First-principles data

Compound, Space group, Method, Remark, Result
AlF₃ (0001) (R-3c)/PtF₄ (100) (Fdd2) interface, -, r2SCAN+rVV10, -, work of separation 1.71 J/m²; shortest distance across 1.92 Å; interface dipole 0.423 eV
Ti₃P, Cmcm, DFT (PBEsol), -, formation energy -0.89 eV per atom
Pd₂Si/CdS (000-1) interface, -, r2SCAN with HSE06 band edges, this method failed a lab check: a barrier's change between two contacts on one III–V crystal; this method failed a lab check: a barrier's change between two nitrides or other such compounds on Si or Ge, electron barrier 0.888 eV; hole barrier 1.28 eV
Pt (100) (Fm-3m) deposited on Ca₄P₂O (001) (I4/mmm), -, r2SCAN+rVV10 with HSE06 band edges, this method failed a lab check: a barrier's change between two metals on one substrate, electron barrier 0.419 eV; hole barrier 1.62 eV
WC on CdSe(0001), -, r2SCAN with HSE06 band edges, this method failed a lab check: a barrier's change between two contacts on one III–V crystal; this method failed a lab check: a barrier's change between two nitrides or other such compounds on Si or Ge, electron barrier -1.00 eV; hole barrier 2.42 eV
MoTeSe on HfSSe, -, r2SCAN+rVV10 with HSE06 band edges, -, electron barrier from the lower sheet into the upper 0.586 eV
La₂H₄Br, R-3m, r2SCAN+rVV10, the crystal is unstable, energy given off on taking up solid Al 0.98 eV per Al atom
I4/mmm Sr3Ti2O7(001) on Fd-3m ZnGa2O4(100), -, r2SCAN+rVV10 with HSE06 band edges, -, valence offset (film less substrate) 1.02 eV; conduction offset (film less substrate) 0.0516 eV